r2SCAN meta-GGA predicts that ZnLiKSe2 (I-4m2, #119) has a splitting of the top two valence bands of 0.00 eV. r2SCAN meta-GGA gives SbP3O9 (C2221, #20) a splitting of the top two valence bands of 0.00 eV. r2SCAN meta-GGA gives Na4Ge2S5 (P-1, #2) a splitting of the top two valence bands of 0.17 eV. r2SCAN+rVV10 gives Ba3DyInS6 (R-3c) a splitting of the top two valence bands of 0.00 eV. r2SCAN+rVV10 gives C9H18N4O2 (P-1, #2) a splitting of the top two valence bands of 0.07 eV. r2SCAN+rVV10 predicts that yellow-phase RbSnI3 (Pnma) has a splitting of the top two valence bands of 0.00 eV. r2SCAN+rVV10 gives C24H28N4O14 (P1, #1) a splitting of the top two valence bands of 0.36 eV. r2SCAN+rVV10 predicts that HgTl2K2Br6 (C2/m, #12) has a splitting of the top two valence bands of 0.30 eV.